r2SCAN ΔSCF on r2SCAN+rVV10 geometries gives a C atom (bonded to 2 O, and to 2 Mo of the surface) of intact adsorbed CO2 on (110) surface of molybdenum with a 2×1 superstructure of oxygen in threefold hollows at half-monolayer coverage (0.89 nm⁻² coverage) a core-level C 1s binding energy (from the Fermi level, calibrated to one measured line) of 286.06 eV.
r2SCAN ΔSCF on r2SCAN+rVV10 geometries predicts that a C atom (bonded to 3 H and N; one of 8 alike) of intact adsorbed Hf(NMe2)4 on Ru(0001) with one hcp-bound O atom per four top-layer Ru atoms (2×2 periodicity) (0.99 nm⁻² coverage) (remark: its lab check passed, but had no case like this) has a core-level C 1s binding energy (from the Fermi level, calibrated to one measured line) of 284.98 eV.
HSE06 ΔSCF on r2SCAN+rVV10 geometries predicts that a C atom (bonded to H, O and 2 C) of intact adsorbed AlMe2(OiPr) on dehydrated amorphous SiO2 surface exposing strained silicon atoms and bearing 1.4 free OH groups per square nanometer (0.69 nm⁻² coverage) (remark: its lab check passed, but had no case like this; one small patch, and a learned potential made the glass; the surface is metastable, as it has a lower form; at best metastable, as a reacted form is lower) has a core-level C 1s binding energy (from the vacuum level of the adsorbate-free surface, calibrated to one measured line) of 292.87 eV.
PBEsol ΔSCF on r2SCAN+rVV10 geometries predicts that a C atom (bonded to 3 H and Si; one of 3 alike) of intact adsorbed SiMe3(NMe2) on (111) surface of iridium with 25% of its fcc hollows occupied by oxygen in a 2×2 superstructure (0.98 nm⁻² coverage) (remark: its lab check passed, but had no case like this; at best metastable, as a reacted form is lower) has a core-level C 1s binding energy (from the Fermi level, calibrated to one measured line) of 283.85 eV.
PBEsol ΔSCF on r2SCAN+rVV10 geometries predicts that a C atom (in C8H25HfN4; bonded to 3 H and N; one of 8 alike) of reacted Hf(NMe2)4 (turned into C8H25HfN4 (with H from the slab, on Hf and O)) on a-HfO2 with OH coverage of 6.7 nm⁻² (0.84 nm⁻² coverage) (remark: its lab check passed, but had no case like this; one small patch, and a learned potential made the glass; other products may be lower) has a core-level C 1s binding energy (from the vacuum level of the adsorbate-free surface, calibrated to one measured line) of 290.25 eV.
r2SCAN ΔSCF on r2SCAN+rVV10 geometries gives a C atom (in CH3; bonded to 3 H, and to Si of the surface) of reacted AlMe3 (split into C2H7AlO (with OH from the slab, on O) and CH3 (on Si)) on silicon (100) surface (2×1) whose dimers each carry one hydrogen atom and one OH group, with all the groups on the same side of the row (0.85 nm⁻² coverage) (remark: its lab check passed, but had no case like this; other products may be lower) a core-level C 1s binding energy (from the vacuum level of the adsorbate-free surface, calibrated to one measured line) of 288.35 eV.
RPBE ΔSCF on r2SCAN+rVV10 geometries gives a C atom (in CO; bonded to O, and to Co of the surface) of reacted COS (split into CO (on Co) and S (on Co and Si)) on bare CoSi2(111), ending in a Si-Co-Si trilayer (coverage 0.91 per nm²) (remark: its lab check passed, but had no case like this; other products may be lower) a core-level C 1s binding energy (from the Fermi level, calibrated to one measured line) of 285.86 eV.